Computed values

PBEsol gives a neutral Fe-on-Zr antisite in Zr2Fe3Ni (R-3m) (24-atom cell, from the pure elements) (remark: not the ground state) a formation energy of 1.0 eV. PET-OMat-S (machine-learned potential) predicts that In5PAs2Sb2 (I-4m2) has a bulk modulus of 44 GPa. rev-vdW-DF2 gives HfSe₃ (P2₁/m) a formation energy of -1.1 eV per atom. r²SCAN predicts that the Pt₄GaSn (101) surface (P4/mmm) (6.8 Å thick film) has a surface energy of 1.0 J/m². PET-OMat-S (machine-learned potential) gives BaSrUNiO₆ (F4̄3m) a shear modulus (Hill average) of 51.19 GPa, a Young's modulus (Hill average) of 133.6 GPa, a highest zone-centre vibration of the computed cell of 736.0 cm⁻¹, a Poisson's ratio (Hill average) of 0.305, a longitudinal speed of sound in a polycrystal of 5.092 km/s and a transverse speed of sound in a polycrystal of 2.696 km/s. r2SCAN+D3(BJ)-ATM predicts that the Mg₂ZnN₂ (100) surface (C2/m) (18.5 Å thick film) has an electron affinity of 3.4 eV. r2SCAN+SOC gives Y₃NbRu₄ (P4/mmm) a density of states within about 0.4 eV of the Fermi level of 0.483 states/eV per atom. MACE-MPA-0 (machine-learned potential) gives a Cu_Ni center (next to 4 Ir and 8 Ni) in IrRhNi₂ (P4mm) (sublattice concentration 1/16) a substitution energy of 0.2 eV.